RuSi (ruthenium silicide) [Pm-3m, No. 221], vacancy-mediated migration of tungsten, substituting for Si, as a complex with a vacant Si site; r²SCAN (remark: not checked against measurements; an upper bound; activation energies built on it missed their lab check); 3D migration barrier: 3.91 eV; highest saddle-point energy for solute jumps, relative to the most stable solute–vacancy pair: 3.00 eV
amorphous mixed oxide of indium, gallium and zinc in the atomic proportions 5:1:6, O atom (of a hydroxyl; neighbours In at 2.06 Å (which has 6 O), In at 2.42 Å (5 O); H at 0.983 Å; 0.98 Å from the defect) at interstitial H (charge +1; as a hydroxyl; nearest metals Ga at 2.4 Å, In at 2.6 Å, Zn at 2.9 Å, In at 3.1 Å and In at 3.2 Å); HSE06 on r2SCAN geometries (remark: such values missed their lab check; a learned potential made the glass; the sign means little, as η is near 1); NQCC C_Q for ¹⁷O: 5.64 MHz; electric field gradient asymmetry parameter: 0.93
perovskite SrHfO₃ with 1 Hf replaced by Ce in a supercell of 8 formula units, monodomain P-1 crystal, stress-free lattice, a ≤ b ≤ c in the pseudocubic frame, fixed-strain values at 0 K; PBEsol (remark: not checked against measurements); secant permittivity along a between ±1 MV/cm: 34.5; a-axis polarisation induced by a field of 1 MV/cm: 2.96 μC/cm²; dielectric energy density under a field of 1 MV/cm applied along a: 1.48 J/cm³
bixbyite In₂O₃ [Ia-3, No. 206], barium atom occupying an indium lattice site, S₆ site of the In sublattice, net charge -1, 1x10^20 defects per cm^3, ignoring scattering by free electrons and holes; HSE06 (partly with r2SCAN force constants) + T-matrix and Boltzmann transport (remark: the same calculation in r2SCAN missed its lab check on dopants that give free carriers; the defect's scattering is probably a little low; rough, as an atom is too loosely held to be harmonic); average inverse relaxation time for phonon-defect scattering at 0.5 THz: 0.040 ns⁻¹; average inverse relaxation time for phonon-defect scattering at 1 THz: 87 ns⁻¹; average inverse relaxation time for phonon-defect scattering at 1.5 THz: 5.8 ns⁻¹; average inverse relaxation time for phonon-defect scattering at 2 THz: 19 ns⁻¹; average inverse relaxation time for phonon-defect scattering at 3 THz: 73 ns⁻¹; average inverse relaxation time for phonon-defect scattering at 4 THz: 62 ns⁻¹
the aqueous cleavage of the Si-O bond of Si(GeH3)3-OH (a cluster model of SiGe) by water, 3 further explicit waters, in pure water, associative path; r2SCAN-D4/SMD//B3LYP-D4 (remark: this method missed its lab check); Gibbs energy of activation at 25 °C taken as the largest increase from the reactants or any preceding minimum: 72.4 kJ/mol; log10 of the pseudo-first-order Eyring rate constant per bond in s⁻¹ at 25 °C in pure water: 0.1
hexagonal SiC (4H, P6₃mc) with 1.3×10²¹ Tl atoms/cm³ occupying 2.78% of the C positions, ordered array of neutral impurities on hexagonal (h) sites, 4 nearest-neighbor Si, pure host's r2SCAN lattice, local symmetry 3m, spin-orbit coupling neglected; r²SCAN (remark: not checked against measurements; another form is close in energy, and other methods may prefer it; one dopant per cell can't show mixed charge states); no. of free carriers per dopant (host conduction or valence band): 0.00
Zn-S bond breaking by acid hydrolysis (H₃O⁺, aqueous) in the Zn(OH)(H₂O)₂-SH cluster model of ZnS, 3 additional explicit water molecules, 1 M etchant, hydrolysis; LC-ωPBE-D3(BJ)/SMD//B3LYP-D4 (remark: this method missed its lab check; the metal has fewer neighbors than in many solids, so may react far more easily than its film; the metal may hold too few waters; ωB97M-V's barriers on metals are below measured ones); Gibbs energy of activation at 25 °C taken as the largest increase from the reactants or any preceding minimum: 65.0 kJ/mol; log10(k_Eyring/s⁻¹) per bond at 25 °C with 1 mol/L etchant: 1.4
a-InGaO (In:Ga = 1:2), O atom (bonded to 1 In and 2 Ga; 3.44 Å from the defect) at an O vacancy (charge 0; the missing O was bonded to 3 In and 1 Ga; nearest metals Ga at 1.8 Å, In at 2.0 Å, In at 2.0 Å, In at 2.8 Å and In at 3.6 Å); LAK on r2SCAN geometries (remark: such values missed their lab check; a learned potential made the glass); NQCC C_Q for ¹⁷O: 4.17 MHz
SnS₂ under SnSSe (Se-Sn-S from the bottom), AbC BaC-stacked bilayer, bottom-up stacking notation, uppercase anions, strained into a commensurate 1×1 cell; rev-vdW-DF2 (remark: not checked against measurements; sensitive to the choice of valence shells); E_tot − E_tot(AbC AcB stacking): 3.36 meV per unit cell; distance from the top atomic plane of the lower layer to the bottom atomic plane of the upper layer: 2.992 angstrom
surface reaction MoF₆* + SiH₃* ⟶ MoF₅* + SiH₃F* on the Si-terminated Mo₅Si₃(110) slab; harmonic transition-state theory on r2SCAN+rVV10//rev-vdW-DF2 (remark: the same calculation in rev-vdW-DF2 missed its lab check on barriers; a lower path, on which other bonds change too, may exist; further bonds break past the saddle); common logarithm of the rate constant of the forward reaction in s⁻¹ per site, at 200 °C and unit coverages: -4.2; common logarithm of the rate constant of the forward reaction in s⁻¹ per site, at 300 °C and unit coverages: -1.2; common logarithm of the rate constant of the forward reaction in s⁻¹ per site, at 400 °C and unit coverages: 1.0; log10 of the reverse rate constant in s⁻¹ at 300 °C, per site at unit coverages: -9.3
cubic ZnS:Al (F-43m) with Al_Zn on 3.12% of Zn sites, 8.0×10²⁰ cm⁻³, neutral dopants on a regular lattice, r2SCAN cell of the dopant-free crystal, SOC off; HSE06 on r2SCAN geometries (remark: this method missed its lab check); calculated dopant-induced band-gap change ΔE_g between host-derived band edges: -0.074 eV
α-cristobalite SiO₂(101) with a single-silanol density of 4.9 nm⁻², band of the torsion of OH bonded to Si (mixed with the bend of SeH bonded to Hf; one mode per cell) at the reacting site after the step O-HfCl3* + H2Se → O-HfCl2(SeH)* + HCl (earlier: HfCl4 binds at O-H and loses Cl as HCl), 1.6 nm² surface cell; rev-vdW-DF2 (remark: such values missed their lab check in r2SCAN+rVV10; the product may have lower forms; less sure, as it couples to atoms that were held); harmonic vibrational frequency: 568 cm-1
gaseous TeO2Br, name: bromodioxotellurium; G0W0@ωB97X-D3(BJ)//ωB97X-D3(BJ) (remark: not checked against measurements); vertical ionization energy from occupied level 19 (counted from the HOMO, degenerate levels as one): 29.5 eV; vertical ionization energy from occupied level 20 (counted from the HOMO, degenerate levels as one): 30.0 eV; vertical ionization energy from occupied level 21 (counted from the HOMO, degenerate levels as one): 30.8 eV
rearranged amorphous Al₂O₃ with F, one impact of a neutral 25 eV H atom, incidence normal to the surface, impact site 0.1 Å from the uppermost Al atom, passing 0.84 Å from F sitting 1.3 Å above the top and 0.10 Å from Al sitting at the top, target at 0 K, taken at the strongest force on the projectile; r2SCAN molecular dynamics (remark: one trajectory, not a mean; a learned potential made the glass); force experienced by the projectile: 78.4 eV/Å; distance r from the incident particle to the nearest Al atom: 0.74 angstrom; instantaneous penetration depth of the projectile from the topmost host atom (negative above it): -0.67 angstrom; E_k(projectile): 2.90 eV
an O vacancy with added H near the interface of SiO2 on the polar faces of 4H-SiC (model 3), 0.8 Å into the amorphous SiO2 from interface 1, the Si face, (0001), of 4H-SiC against SiO2; HSE06 (remark: one site in one model; not checked against measurements); binding energy (positive if bound) relative to interstitial H 5.0 Å into the amorphous SiO2 (Fermi level at the VBM of 4H-SiC): 0.56 eV; binding energy (positive if bound) relative to interstitial H 5.0 Å into the amorphous SiO2 (Fermi level at mid-gap of 4H-SiC): 0.56 eV
the reaction Al(CH3)2ClF* → Al(CH3)2F* + Cl* on Al/Ru-terminated RuAl(110); rev-vdW-DF2; Al–Cl distance in the transition state, breaking bond: 3.46 angstrom; imaginary frequency of the transition state (magnitude, rigid slab): 33 cm-1; q_Bader(ads) at the TS: -0.54 e; ΔZPE‡ (forward): -0.01 eV